formula  space group  functional  Tc (μ* = 0.10) [K]  Tc (μ* = 0.16) [K]
CuS2  Pnnm  r²SCAN  1.0  0.17
NiAs-type nickel polonide  -  r²SCAN  0.82  0.16
Ca4PtZn3  Pmm2, No. 25  r²SCAN  0.46  0.00
ZrPtAl  P-62c  PBEsol with spin–orbit coupling  0.71  0.12
AlTiN2  P4/mmm, No. 123  r²SCAN  3.9  1.1
FeB-type hafnium monosilicide  -  r²SCAN  0.00  0.00
La3Sn7  Cmmm, No. 65  PBEsol with spin–orbit coupling  2.7  1.2
LuPtIn  P-62m, No. 189  PBEsol with spin–orbit coupling  0.97  0.24
trimolybdenum phosphide  I-42m, No. 121  r²SCAN  14  9.0